DFT results

With r2SCAN+D4, we obtain for Bi₂O₂Te (space group I4/mmm) an average volume per atom of 20.1 Å³/atom.
With r2SCAN meta-GGA, we obtain for W₃MoTe₁₂O₄₈ (201) (space group P-1) (remark: may be polar) a surface energy σ of 1.19 J/m^2.
With HSE06 hybrid DFT, we obtain for GaAl₃Te₅ (space group R32) a theoretical E_g of 1.64 eV.
With r2SCAN meta-GGA, we obtain for Ru5ZnAl7 (space group Cmmm) a G-modulus of 106 GPa and a Young modulus of 266 GPa.
Calculations on K₅LaBi₄Te₁₀ (space group C2/m) with HSE06 hybrid DFT yield a theoretical E_gap with SO coupling of 1.20 eV.
Calculations on Ca₁₅CuO₁₆ (space group Immm) with r2SCAN0 yield a D_calc of 3.58 g/cm3 and a decomposition energy ΔE_d (compound minus competing phases) of 33 meV/atom.
Calculations on La₂WO₆ (space group C2/c) with r2SCAN meta-GGA yield a theoretical E_g of 3.40 eV.
With r2SCAN meta-GGA, we obtain for NaZnP (0001) (space group P6₃/mmc) an ionization potential of 2.07 eV.
With r2SCAN+rVV10, we obtain for RbNa2BiTe3 (space group P213) an average volume per atom of 35.1 Å³/atom.
Calculations on the (10-11) surface of Mg3Hf4Co4Cu3Sb7 (space group R3) (no spin) with r2SCAN meta-GGA (remark: may be polar) yield a surface energy σ of 1.43 J/m^2.
With r2SCAN meta-GGA, we obtain for RuOs (space group P-6m2) a bulk modulus K of 386 GPa.
With r2SCAN meta-GGA, we obtain for TiSi₅O₁₂ (space group C2) a bulk modulus K of 24 GPa.
Calculations on LiGdSiO₄ (space group Pnma) with r2SCAN meta-GGA yield a D_calc of 4.98 g/cm3, a decomposition energy ΔE_d (compound minus competing phases) of 24 meV/atom and an E_coh per atom of 6.28 eV atom⁻¹.
Calculations on RuPt (space group R-3m) with r2SCAN meta-GGA yield a bulk modulus K of 292 GPa.
With r2SCAN meta-GGA, we obtain for CsInF₃ (space group Fm-3m) a theoretical minimum direct energy gap of 3.72 eV.
Calculations on MgCu₃ (221) (space group Pm-3m) with r2SCAN meta-GGA yield a surface energy σ of 1.34 J/m^2.